DFT results

interstitially incorporated N2 molecule in amorphous indium-gallium oxide (In:Ga molar ratio of 3:1), relative to N2 gas with E_F at the conduction band minimum, for a void-adjacent site whose q = 0 configuration is molecular N2 with neither N metal-bound by HSE06 (relaxed in HSE06) (remark: a learned potential made the glass; not checked against measurements; without dispersion; one site in one model) → formation energy in charge state 0 1.57 eV
sinoite (Si2N2O), N-site vacancy (VN), spin-1/2 center with charge 0 and roughly C1 symmetry by PBEsol on HSE06 geometries (remark: a lower, rearranged state exists; the state is in doubt) → summed spin population Σρ(N) 0.20 electrons, summed spin population Σρ(O) 0.10 electrons, summed spin population Σρ(Si) 0.70 electrons
cyclo[C(CH3)(SiI3)CHCHCHCH] ring adsorbed on Si-terminated PtSi(011) (b < a < c setting) by rev-vdW-DF2 → nearest surface Si distance from adsorbate C 1.94 Å, longest C-C bond length in the adsorbate 1.57 Å, C-Si bond length of the adsorbed species 1.96 Å, Si-I bond length of the adsorbed species 2.47 Å
reaction Ru(Me-amd)2(CO)* → Ru(Me-amd)(CO)* + Me-amd* on Ru(10-15), Me-amd: N,N'-dimethylacetamidinate by optB88-vdW//rev-vdW-DF2 (remark: this method puts whole depositions too far uphill) → ΔE_rxn (species adsorbed separately) -0.59 eV
the gas-phase reaction CoCl2(OH2) → CoCl2 + H2O by PBE0-D3(BJ) (remark: this method missed its lab check) → bond strength as the dissociation enthalpy at T = 298 K 64.8 kJ mol⁻¹, reaction entropy change at 298 K, 1 bar 107 J/(mol K)
single gas-phase pair of neutral Ar and Ag atoms, lowest electronic state found, relative to the separated-atom limit by scalar-relativistic r2SCAN (remark: not checked against measurements) → interaction potential at an internuclear distance of 0.6 Å 887.8 eV, interaction potential at an internuclear distance of 0.7 Å 530.6 eV, interaction potential at an internuclear distance of 0.8 Å 314.3 eV, interaction potential at an internuclear distance of 0.9 Å 191.9 eV, interaction potential at an internuclear distance of 1 Å 121.7 eV, interaction potential at an internuclear distance of 1.1 Å 79.64 eV
monoclinic ZrO2, Zr-site Ru (RuZr), ground-state configuration in each charge state by r2SCAN meta-GGA (remark: the supercell may bias an open shell's anisotropy; not checked against measurements) → dE_f/dε_∥ ((001) biaxial strain, tension positive, charge state +1, E_F = E_VBM) 151 meV/%, dE^f/dε under [100] uniaxial tension, charge state +1, E_F = E_V 44 meV/%
SiMeCl3 adsorbed on Si(100)-(2×1), with one OH and one H on each dimer, and every OH on the same side of the row, molecular adsorption, coverage 0.85 nm⁻² by r2SCAN+rVV10 (remark: not checked against measurements; the clean slab may have lower forms) → electronic adsorption energy ΔE_ads, exothermic negative -0.42 eV